Simulation summary

compound; space group; system; theory; remark; calculated surface bandgap Eg [eV]
In₂PbS₄(100) slab; Pnma; Pb termination above S; DFT (r2SCAN); -; 1.73
V₂SiO₅(001) slab; Fddd; half a plane of V termination above 2 O; r2SCAN+U; -; 0.94
CdDyCsTe₃(021) slab; Cmcm; half a plane of Dy termination above Te; r2SCAN+rVV10; 4f levels left out; 1.69
Zn₂MgS₃(010) slab; Cmc2₁; Zn2MgS3 termination above Zn2MgS3; DFT (r2SCAN); -; 3.13
alpha-strontium metasilicate(110) slab; -; half a plane of Sr termination above O; DFT (r2SCAN); -; 3.73
Pd₂P₂O₇ (palladium(II) diphosphate); C2/c; (001) facet, half a plane of Pd termination above 2 O; DFT (r2SCAN); -; 0.88
LaAuO3; Pbcm; (110) surface, ending in 2 O over La; DFT (r2SCAN); -; 1.90
farringtonite magnesium orthophosphate(001) slab; P2₁/c; half a plane of Mg termination above O; DFT (r2SCAN); -; 4.24
Sr6GaN5; P63/mcm; (10-11) surface, ending in half a plane of GaN over Sr; DFT (r2SCAN); -; 0.33
tetragonal scheelite BiVO4; I41/a; (101) surface, ending in Bi over O; DFT (r2SCAN); -; 2.42
HfMnO₃(101̄4) slab; R3̄; O termination above 2 O; r2SCAN+U; -; 3.23
ordered Ga₀.₂Al₀.₈Sb(110) slab; Imm2; half a plane of Ga termination above Sb; r2SCAN+rVV10; -; 0.68
Sb2Se3; Fdd2; (100) surface, ending in Sb over Se; r2SCAN+rVV10; -; 0.30
Cu2CdSnSeS3; Cm; (010) surface, ending in CuS over CdSnSeS; DFT (r2SCAN); -; 0.23
SnBrCl; Pnma; (100) surface, ending in Cl over Sn; r2SCAN+rVV10; -; 2.92
CoSbS (cobalt sulfoantimonide); P2₁3; (100) facet, SbS termination above Co; DFT (r2SCAN); -; 0.49